DFT results

At the hybrid DFT (HSE06) level, Pt₃FeNi₄ (space group Pmm2) (remark: doubtful) shows a V/N of 13.2 Å^3/atom.
At the PBEsol+SOC level, MnCuNi₂Al₄ (space group P4/mmm) shows a total magnetic moment per atom of 0.30 μ_B/atom.
According to DFT-PBEsol, Nb₃CuFe₂ (space group P4/mmm) (remark: doubtful: it relaxed to a cell whose proportions differ from the given one's by over 8%) has a total magnetic moment per atom of 0.26 μ_B/atom.
At the PET-OMAD-S (machine-learned potential) level, BeAg₂SiS₄ (space group C2) (I-4 ordering) shows a V/N of 18.6 Å^3/atom.
At the PBEsol+D3(BJ) level, C6H10ClNO2 (space group P-1) shows a computed minimum direct energy gap of 5.175 eV.
According to MACE-MPA-0 (machine-learned potential), MnCdGe₂As₄ (space group I-4) (remark: without LO-TO splitting) has a highest optical phonon frequency at Γ of 236 1/cm.
According to DFT (LDA), δ′-NbN (space group P6₃/mmc) (shear strain of +2.25% between the [0001] and [1-100] directions) has a DOS within ~0.2 eV of EF of 0.212 states/eV per atom and a Fermi-surface average of vF of 4.437 10⁵ m/s.
According to hybrid DFT (HSE06), RbIrSbO₆ (space group P312) (shear strain of +5.4% between the [11-20] and [0001] directions) has a computed bandgap of 1.25 eV.